Calculated properties

We ran HSE06 hybrid DFT on BaNiSnGe2 [I4mm] (remark: without LO-TO splitting) and found that its highest zone-center phonon frequency is 197 cm⁻¹.

We ran DFT (PBEsol) on SrGeF6 [Fm-3m] (+2.4% biaxial strain in the (111) plane) and found that its volume is 18.7 Å³ per atom.

We ran DFT (PBEsol) on BiInO3 [R-3] and found that its calculated band gap is 1.59 eV.

We ran DFT (PBEsol) on CaAg2SiSTe3 [Cm] and found that its transverse speed of sound in a polycrystal is 1.489 km/s and its elastic Debye temperature is 164.3 K.

When alpha-As2Te3 [C2/m] (uniaxial strain ∥ [001]: -4.5%, transverse dimensions constant) is calculated with rVV10, the energy relative to the unstrained cell is 9.206 meV/atom and the uniaxial stress, positive in tension is -2.254 GPa.

Experimentally, Ba2SnO4 (I4/mmm) has a density of 6.4 g/cm³ (nanostructure, experimental, nanocrystalline powder, hydrostatic in toluene). We ran HSE06 hybrid DFT on Ba2SnO4 [Pbam] and found that its density is 6.481 g/cm³, its mean distance to the nearest neighbour is 2.245 Å, its lattice constant a is 6.432 Å, its lattice constant b is 10.58 Å, its lattice constant c is 3.443 Å and its mean distance from the Sn site to its 6 nearest neighbours is 2.145 Å.

When La4O [Pm-3m] (-0.8% biaxial strain in the (110) plane) is calculated with HISS, the volume is 28.7 Å³ per atom.

We ran DFT (PBEsol) on NaLiCdO2 [C2/m] and found that its volume is 12.9 Å³ per atom.

We ran r2SCAN meta-GGA on Zn2ZrO4 [C2/m] and found that its mean distance from the Zr site to its 6 nearest neighbours is 2.113 Å.

When TiTa2Mo5 [I4/mmm] is calculated with HISS+SOC, the calculated band gap is 0.00 eV.

When Zr3Pd4Bi4 [I-42m] is calculated with r2SCAN meta-GGA, the density is 9.538 g/cm³, the mean distance to the nearest neighbour is 2.750 Å, the lattice constant a is 6.483 Å, the lattice constant c is 12.72 Å and the mean distance from Bi to its 4 nearest neighbours is 2.798 Å.

We ran MS0 on Y2ZrAl6 [P6/mmm] and found that its volume is 19.9 Å³ per atom.

When InAlSe3 [C2/m] (at 3 GPa) is calculated with mTASK, the calculated band gap is 1.46 eV.

We ran r2SCAN meta-GGA on FeNi4 [Immm] (remark: without LO-TO splitting) and found that its highest zone-center phonon frequency is 280 cm⁻¹.

We ran optB88-vdW on TaNbV3Al [R3m] and found that its density of states within about 0.4 eV of the Fermi level is 1.086 states/eV per atom.

We ran HISS on ScIn2S4 [Imma] and found that its density of states within about 0.4 eV of the Fermi level is 0.332 states/eV per atom.